DFT results

According to revTPSS, trigonal N3 Ti1 V1 Zr1 [P3m1] has an average volume per atom of 10.1 Å^3/atom.
According to r2SCAN+SOC, Ta8Si [I4/mmm] has an average volume per atom of 17.5 Å^3/atom.
At the rev-vdW-DF2 level, monoclinic Cu1 Ge1 S3 [P2<sub>1</sub>/m] shows an average volume per atom of 20.7 Å^3/atom.
According to r²SCAN, Mg4MnCd3S4Te4 [Cm] (+3% uniaxial strain along [010]) has an average volume per atom of 28.6 Å^3/atom.